Computed values

1. CrYCsCl<sub>6</sub> (space group C2): r2SCAN+U+rVV10 Cl 3p-band center vs. VBM (occupied states) -3.53 eV
2. Pa<sub>3</sub>NaRb<sub>3</sub>Se<sub>8</sub> (space group R-3m): r2SCAN+rVV10 Se 4p-band center vs. VBM (occupied states) -2.93 eV
3. C<sub>7</sub>H<sub>7</sub>Cl<sub>5</sub>Ru (space group P-1): r2SCAN+rVV10 Cl 3p-band center vs. VBM (occupied states) -3.14 eV
4. NbCs<sub>2</sub>Br<sub>5</sub>Cl (space group I4mm): r2SCAN+rVV10 Cl 3p-band center vs. VBM (occupied states) -4.02 eV
5. ZnPSeS2 (space group C2/m): r2SCAN+rVV10 S 3p-band center vs. VBM (occupied states) -2.99 eV
6. CuGdCaSeS<sub>2</sub> (space group Cmcm): DFT (r2SCAN) Se 4p-band center vs. VBM (occupied states) -2.90 eV, S 3p PDOS per atom integrated over occupied states 5.0, S 3p-band center vs. VBM (occupied states) -2.86 eV
7. Bi<sub>2</sub>TlMg<sub>2</sub>Rb (space group P4mm): r2SCAN+rVV10 Bi 6s-band center vs. VBM (occupied states) -10.30 eV, Bi 6p PDOS per atom integrated over occupied states 4.5, Bi 6p-band center vs. VBM (occupied states) -1.69 eV
8. ZnDyRbTe<sub>3</sub> (space group Cmcm): r2SCAN+rVV10 Te 5s-band center vs. VBM (occupied states) -10.59 eV, Te 5p PDOS per atom integrated over occupied states 4.9, Te 5p-band center vs. VBM (occupied states) -1.97 eV
9. PbTl<sub>3</sub>Cs<sub>3</sub>I<sub>8</sub> (space group R-3m): r2SCAN+rVV10 Pb 6s-band center vs. VBM (occupied states) -6.68 eV, Pb 6p PDOS per atom integrated over occupied states 1.6, I 5p PDOS per atom integrated over occupied states 5.5, I 5p-band center vs. VBM (occupied states) -1.08 eV
10. BiCrSe3 (space group P21/m): r2SCAN+rVV10 Se 4p-band center vs. VBM (occupied states) -3.10 eV
11. UI2Br2 (space group C2/c, no. 15): r2SCAN+rVV10 Br 4p-band center vs. VBM (occupied states) -3.23 eV
12. Fe2SbI8 (space group Cm): r2SCAN+U+rVV10 I 5p-band center vs. VBM (occupied states) -1.83 eV